Simulation summary

## Ca2PdIn6 (P-3m1)
r²SCAN results
lightness in the CIE L*a*b* color space: 84
CIELAB a*: 3
yellowness (b*): 7
CIE 1976 a,b chroma: 7

## B4 La1 Rh6 Y1 (Pmmm)
r²SCAN results
lightness in the CIE L*a*b* color space: 76
CIELAB a*: 3
yellowness (b*): 6
CIE 1976 a,b chroma: 7

## Ag2 In9 La3 (Immm)
r²SCAN results
lightness in the CIE L*a*b* color space: 81
CIELAB a*: 0.00
yellowness (b*): 0.00
CIE 1976 a,b chroma: 0.00

## In3 Pt4 Sr2 (Cmce)
r²SCAN results
lightness in the CIE L*a*b* color space: 78
CIELAB a*: 4
yellowness (b*): 5
CIE 1976 a,b chroma: 7

## Mo1 Sc3 (Pnma)
r²SCAN results
lightness in the CIE L*a*b* color space: 83
CIELAB a*: -2
yellowness (b*): 1
CIE 1976 a,b chroma: 2

## Ca1 Ge2 Ni1 Pt1 (I-4m2)
r²SCAN results
lightness in the CIE L*a*b* color space: 70
CIELAB a*: 7
yellowness (b*): -3
CIE 1976 a,b chroma: 8

## CaLaRh4 (F-43m)
r²SCAN results
lightness in the CIE L*a*b* color space: 81
CIELAB a*: 8
yellowness (b*): 9
CIE 1976 a,b chroma: 12

## Cu5Zn4 (I4/mmm)
r²SCAN results
lightness in the CIE L*a*b* color space: 83
CIELAB a*: 14
yellowness (b*): 7
CIE 1976 a,b chroma: 16

## Au15 Ba2 Sn2 (R-3m)
r²SCAN results
lightness in the CIE L*a*b* color space: 80
CIELAB a*: 6
yellowness (b*): 7
CIE 1976 a,b chroma: 9

## CaLaPt2 (Amm2)
r²SCAN results
lightness in the CIE L*a*b* color space: 74
CIELAB a*: 0.00
yellowness (b*): -2
CIE 1976 a,b chroma: 2

## Ca1 Sr1 Zn1 (P4/mmm)
r²SCAN results
lightness in the CIE L*a*b* color space: 88
CIELAB a*: -3
yellowness (b*): 15
CIE 1976 a,b chroma: 16

## Ag3 Sn1 Y2 (Fmmm)
r²SCAN results
lightness in the CIE L*a*b* color space: 75
CIELAB a*: 0.00
yellowness (b*): 10
CIE 1976 a,b chroma: 10